a single W adatom on Mo(110) with Sb in a quarter of its top layer was studied in RPBE (remark: not checked against measurements; the adatom is metastable, as it's lower once it enters or rearranges the surface; it may sink or react before it hops; the adatom is partly embedded, or the surface buckles under it; the added element's arrangement is assumed), where its exchange diffusion barrier with a surface atom equals 0.298 eV.
a single Co adatom on Al(111) with Pt in a quarter of its top layer was studied in r2SCAN+rVV10 (remark: not checked against measurements; a lower site may have been missed; the adatom is metastable, as it's lower once it enters or rearranges the surface; it may sink or react before it hops; functionals disagree on its spin; the added element's arrangement is assumed), where its exchange diffusion barrier with a surface atom equals 0.038 eV.